- A15 Nb₃Ga (Pm3̄n), wavelength: 520, thickness: 10: r2SCAN yellowness b* 5, chroma C* 5, share of sunlight that a flat surface absorbs 37 %, transmittance of daylight through a film 10 nm thick 18 %, width of the hyperbolic range of photon energy 0.00 eV, contrast of the reflectance between polarisations at 520 nm 0 points
- lead diformate (P2₁2₁2₁): r2SCAN+rVV10 formation energy -1.07 eV per atom
- ZnSiAsP (Cc), temperature: 300: r2SCAN lattice thermal conductivity in its best direction at 300 K by the Boltzmann equation in r2SCAN 24.55 W/(m K), mean lattice thermal conductivity with one isotope of each element at 300 K by the Boltzmann equation in r2SCAN 23.90 W/(m K), share of the heat-carrying phonons' scattering that is by four-phonon collisions at 300 K by the Boltzmann equation in r2SCAN 6.2 %, free path beyond which half of the heat is carried at 300 K by the Boltzmann equation in r2SCAN 429.6 nm, lattice thermal conductivity along a at 300 K by the Boltzmann equation in r2SCAN 23.51 W/(m K), lattice thermal conductivity along b at 300 K by the Boltzmann equation in r2SCAN 21.72 W/(m K)
- VPd6Al (P4/mmm), pair: Al V: PET-OMATPES, in a cluster expansion on structures that the potential relaxed and DFT didn't disordering temperature by a learned potential's cluster expansion 270 K, temperature of full disorder by a learned potential's cluster expansion 280 K, share of antisites at 1000 K by a learned potential's cluster expansion 50 %, ordering energy by a learned potential's cluster expansion 4 meV per atom
- AgIn₂AsS₂ (Cm): an optimally tuned hybrid (PBE-based, with a spin-orbit correction) calculated excess of the least direct gap over the band gap, by the optimally tuned hybrid 0.00 eV
- Fe₃Se₈ (R3̄): r2SCAN volume 20.9 Å³ per atom
- YAu₂Si₂ (I4/mmm): isotropic Eliashberg theory in PBEsol superconducting temperature by isotropic Eliashberg theory 0.0 K
- Dy2Fe14Al3 (R-3m), (0001) surface: r2SCAN surface energy 1.94 J/m²
- Sc₄ZnS₂ (Cmcm): r2SCAN formation energy -1.34 eV per atom
- Bi24V2O41 (P222): PBEsol magnetic moment 0.00 μB per atom
- AgCuAl₂O₄ (P6̄m2): r2SCAN lattice thermal conductivity along a at 300 K by the Boltzmann equation in r2SCAN 45.30 W/(m K), lattice thermal conductivity along b at 300 K by the Boltzmann equation in r2SCAN 45.30 W/(m K), lattice thermal conductivity along c at 300 K by the Boltzmann equation in r2SCAN 33.94 W/(m K), free path beyond which half of the heat is carried at 300 K by the Boltzmann equation in r2SCAN 45.3 nm, mean lattice thermal conductivity with one isotope of each element at 300 K by the Boltzmann equation in r2SCAN 42.29 W/(m K), share of the heat-carrying phonons' scattering that is by four-phonon collisions at 300 K by the Boltzmann equation in r2SCAN 8.2 %
- ordered CdSiAs₀.₅P₁.₅ (C2), (210) facet: r2SCAN+rVV10 surface energy 0.93 J/m²
- GdAgSn (P6₃mc): r2SCAN, at 300 K with vibrations volume at 300 K with vibrations by r2SCAN 24.51 Å³ per atom
- In₂GeTe (I4̄2d): QSGW least direct gap by QSGW 0.61 eV
- monoclinic BIT: r2SCANh magnetic moment 0.00 μB per atom
- K2Pb2Ge2O7 (P-3): r2SCAN formation energy -1.76 eV per atom